Computed values

With r2SCAN+rVV10, we obtain for (0001)-oriented wurtzite Al$_{0.67}$Sc$_{0.33}$N between shorted (111)-oriented platinum electrodes (8 cation planes thick, ordered alloy with zigzag chains of the rarer cation, fcc Pt strained to fit the film, abrupt single-domain model, with Ga in place of all the outermost cations at its top interface, polarized toward the top interface, planes counted from the interface that the polarization points away from) (remark: not checked against measurements) a DOS at the Fermi level in cation layer 7 of 0.011 per eV per cation and a DOS at the Fermi level in cation layer 8 of 0.025 per eV per cation.